First-principles data

amorphous Si3N4 with 4.3 NH2 and 4.3 NH per nm², reaction N-H* + Hf(MeCp)2Me(OMe) → N-Hf(MeCp)2Me* + MeOH (Hf(MeCp)2Me(OMe) = methoxo(methyl)bis(methylcyclopentadienyl)hafnium) at a full inhibitor layer of acetic acid (bound by AcOH + NH2* → C2H3O2* + NH3; 4.3 per nm²), less one molecule per cell,, 1.16 nm² cell, gas at 10 Pa by transition-state theory on rev-vdW-DF2//r²SCAN+rVV10 (remark: not checked against measurements; a spectator ligand has slipped on or left its metal; its edge-sharing tetrahedra may be unusually reactive; one patch of a glass that a learned potential made; the slab has a lower form; with estimated vibrations) -> log10 of the net rate per site in s⁻¹, ignoring competing reactions (150 °C) -24.1, log10 of the net rate per site in s⁻¹, ignoring competing reactions (250 °C) -20.5, log10 of the net rate per site in s⁻¹, ignoring competing reactions (350 °C) -18.0
clean ruthenium (0001) surface, reaction [C4H7O]* + Hf(NMe2)4 → NMe2* + [C4H7O]Hf(NMe2)3* (Hf(NMe2)4 = tetrakis(dimethylamido)hafnium) at a full inhibitor layer of butanal (bound by butanal → C4H7O* + ½ H2; 3.8 per nm²), less one molecule per cell,, 1.57 nm² cell, gas at 10 Pa by transition-state theory on r²SCAN+rVV10 (remark: not checked against measurements; from a constrained structure, not a true saddle; the product can fall back, so it assumes a further step that takes 1 s; with estimated vibrations) -> log10 of the net rate per site in s⁻¹, ignoring competing reactions (150 °C) 0.4, log10 of the net rate per site in s⁻¹, ignoring competing reactions (250 °C) -1.8, log10 of the net rate per site in s⁻¹, ignoring competing reactions (350 °C) -4.7
amorphous HfO$_{2}$ surface bearing 6.7 OH groups per nm², reaction O-H* + Mo(C6H6)2 → O-Mo(C6H6)(C6H6·H)*, 1.19 nm² cell, gas at 10 Pa by transition-state theory on optB88-vdW//r²SCAN+rVV10 (remark: r2SCAN+rVV10 missed its lab check on sticking probabilities; a lower path may exist; a structure isn't fully relaxed; one patch of a glass that a learned potential made; the product can fall back, so it assumes a further step that takes 1 s; with estimated vibrations) -> log10 of the net rate per site in s⁻¹, ignoring competing reactions (150 °C) -10.8, log10 of the net rate per site in s⁻¹, ignoring competing reactions (250 °C) -10.3, log10 of the net rate per site in s⁻¹, ignoring competing reactions (350 °C) -10.7, log10 of the net rate per site in s⁻¹, ignoring competing reactions (450 °C) -11.0
amorphous SiO$_{2}$ surface bearing 4.1 OH groups per nm², reaction [C2F3O2]* + Hf(NMe2)4 → NMe2* + [C2F3O2]Hf(NMe2)3 (Hf(NMe2)4 = tetrakis(dimethylamido)hafnium) at a full inhibitor layer of CF3COOH (bound by CF3COOH + OH* → C2O2F3* + H2O; 3.4 per nm²), 1.45 nm² cell, gas at 10 Pa by transition-state theory on optB88-vdW//r²SCAN+rVV10 (remark: not checked against measurements; a higher saddle may lie on the way; from a constrained structure, not a true saddle; one patch of a glass that a learned potential made; the by-product is still bonded; the separated products may be too high; the slab has a lower form; with estimated vibrations) -> log10 of the net rate per site in s⁻¹, ignoring competing reactions (150 °C) 2.8, log10 of the net rate per site in s⁻¹, ignoring competing reactions (250 °C) 1.2, log10 of the net rate per site in s⁻¹, ignoring competing reactions (350 °C) 0.2
amorphous Al2O3 with 7.2 OH per nm², reaction [C6H6N]* + Ru(tmm)(CO)3 → [C6H6N]Ru(tmm)(CO)2* + CO (Ru(tmm)(CO)3 = tricarbonyl(trimethylenemethane)ruthenium) at a full inhibitor layer of aniline (bound by aniline + OH* → C6H6N* + H2O; 4.5 per nm²), 1.11 nm² cell, gas at 10 Pa by transition-state theory on r²SCAN+rVV10 (remark: not checked against measurements; from a constrained structure, not a true saddle; one patch of a glass that a learned potential made; the final products' energy is unknown; the slab has a lower form; with estimated vibrations) -> log10 of the net rate per site in s⁻¹, ignoring competing reactions (150 °C) -81.4, log10 of the net rate per site in s⁻¹, ignoring competing reactions (250 °C) -66.2, log10 of the net rate per site in s⁻¹, ignoring competing reactions (350 °C) -55.8
clean copper (111) surface, reaction RuO4 → RuO4* (between the inhibitors) at a full inhibitor layer of aniline (bound by aniline → C6H6N* + ½ H2; 5.4 per nm²), less one molecule per cell,, 1.48 nm² cell, gas at 10 Pa by transition-state theory on rev-vdW-DF2//r²SCAN+rVV10 (remark: not checked against measurements; from a constrained structure, not a true saddle; the adsorbed precursor is ionized, so this holds only at about one per cell; the top may be a constrained point on the way into the layer; with estimated vibrations) -> log10 of the net rate per site in s⁻¹, ignoring competing reactions (150 °C) -7.5, log10 of the net rate per site in s⁻¹, ignoring competing reactions (250 °C) -6.0, log10 of the net rate per site in s⁻¹, ignoring competing reactions (350 °C) -4.9
clean tungsten (110) surface, reaction Mo(NMe2)4 → C8H23MoN4* + H* (by C-H scission; Mo(NMe2)4 = tetrakis(dimethylamido)molybdenum) at a full inhibitor layer of acetic acid (bound by AcOH → C2H3O2* + ½ H2; 7.4 per nm²), 1.48 nm² cell, gas at 10 Pa by transition-state theory on optB88-vdW//r²SCAN+rVV10 (remark: not checked against measurements; from a constrained structure, not a true saddle; the final products' energy is unknown; the inhibitors move aside, over an unknown barrier; with estimated vibrations) -> log10 of the net rate per site in s⁻¹, ignoring competing reactions (150 °C) -56.7, log10 of the net rate per site in s⁻¹, ignoring competing reactions (250 °C) -47.1, log10 of the net rate per site in s⁻¹, ignoring competing reactions (350 °C) -40.5
TiN(111) surface with 1 ML of NH at the lattice positions of the next N layer, reaction N-H* + RuO4 → N-RuO3(OH)*, 0.93 nm² cell, gas at 10 Pa by transition-state theory on rev-vdW-DF2//r²SCAN+rVV10 (remark: this method missed its lab check on sticking probabilities; a structure isn't fully relaxed; includes a rearrangement of the surface; other bonds change too; the product can fall back, so it assumes a further step that takes 1 s) -> log10 of the net rate per site in s⁻¹, ignoring competing reactions (150 °C) 0.8, log10 of the net rate per site in s⁻¹, ignoring competing reactions (250 °C) 0.5, log10 of the net rate per site in s⁻¹, ignoring competing reactions (350 °C) 0.3, log10 of the net rate per site in s⁻¹, ignoring competing reactions (450 °C) 0.2